DFT results

Compound  Case  Theory  Remark  Result
gas-phase reaction Rh(acac)3 → Rh(acac)2(CH3) + CH3C(O)CHCO  acac: acetylacetonate  PBE0-D3(BJ)  a bond opens before this saddle, over an unknown barrier  imaginary frequency of the transition state (magnitude) 316 1/cm; r‡(C–C), breaking bond 2.073 Å; rhodium-oxygen distance in the activated complex (bond being broken) 3.416 Å; forming Rh-C bond distance at the TS 2.206 Å
CCHCHCO* + O* -> CCCHCO* + OH* on Mo (110)  -  optB88-vdW//rev-vdW-DF2  the same calculation in rev-vdW-DF2 missed its lab check  activation energy relative to the separately adsorbed reactants 2.08 eV